{"formula": "Ti2PbC MAX phase", "xc": "optB88-vdW", "density of states N(E) averaged over approximately E_F ± 0.2 eV [states/eV per atom]": 0.542}
{"formula": "HfWN", "sg": "Cm", "case": "+1.12% shear strain between [100] and [001]", "xc": "PBE", "density of states N(E) averaged over approximately E_F ± 0.2 eV [states/eV per atom]": 0.330, "E(ε) − E(0) [meV/atom]": 0.834, "τ_shear [GPa]": 1.733}
{"formula": "NaBa3VO6", "sg": "R-3c", "xc": "PBE+U", "cell volume per atom [A^3/atom]": 16.1}
{"formula": "orthorhombic RbScHf2O6", "sg": "Amm2", "xc": "MACE-MPA-0+D3(BJ) (machine-learned potential)", "remark": "without LO-TO splitting", "top zone-centre optical mode [1/cm]": 800}
{"formula": "trigonal ScInN2", "sg": "P-3m1", "xc": "PBEsol", "hole conductivity effective mass (directional harmonic mean) [mₑ]": 0.407}
{"formula": "tetragonal SiIn", "sg": "I-4m2", "xc": "WC", "density of states N(E) averaged over approximately E_F ± 0.2 eV [states/eV per atom]": 0.484, "average band velocity magnitude at E_F [10⁵ m/s]": 10.41}
{"formula": "monoclinic GaAlN2O8", "sg": "C2", "xc": "PBE", "lattice parameter a [Å]": 6.234, "lattice parameter b [Å]": 6.456, "c lattice constant [Å]": 6.621, "crystal density [g cm⁻³]": 3.150, "average nearest-neighbor distance [Å]": 1.458, "conventional unit cell angle β [degrees]": 90.56}
{"formula": "monoclinic sodium ferrite", "sg": "C2/m", "case": "-0.75% biaxial strain in the (001) plane", "xc": "PET-OMat-S (machine-learned potential)", "E(ε) − E(0) [meV/atom]": 1.190, "avg. in-plane stress (+ = tension) [GPa]": -2.356}
{"formula": "TiMoSe2Te2", "sg": "P3m1", "xc": "LDA", "remark": "doubtful: it includes the strain energy of another functional's geometry", "formation energy [eV per atom]": -0.64}
{"formula": "Al3PAs2", "sg": "Cm", "xc": "PBEsol", "hole conductivity effective mass (directional harmonic mean) [mₑ]": 0.267, "total-energy difference E − E(ordered Imm2) [meV/atom]": 1.763}
{"formula": "Y2HfGeO7", "sg": "Cm", "case": "+0.8% uniaxial strain along [010]", "xc": "PBEsol", "remark": "without LO-TO splitting", "top zone-centre optical mode [1/cm]": 889}
{"formula": "hexagonal FeBN2", "sg": "P-6m2", "xc": "rev-vdW-DF2", "formation energy [eV per atom]": 0.01}
{"formula": "trigonal In3GaTe2Se2", "sg": "P3m1", "xc": "PBE+D3(BJ)", "remark": "doubtful: the gap is so narrow that the bands may be crossed or inverted", "computed E_g^dir [eV]": 0.036}
{"formula": "cubic lanthanum aluminium oxide", "sg": "Pm-3m", "case": "-2% uniaxial strain along [110]", "measured": "unstrained LaAlO3 (perovskite, R-3c): band gap 5.6 eV", "xc": "GW (G0W0@PBE)", "computed E_gap [eV]": 4.57}
{"formula": "tetragonal trisodium orthovanadate", "sg": "I-42m", "xc": "r2SCAN0", "computed E_gap [eV]": 6.61}
{"formula": "trigonal GaAl5P3As3", "sg": "P3m1", "case": "-1% biaxial strain in the (0001) plane", "xc": "PBE0@PBE", "computed E_gap [eV]": 2.58}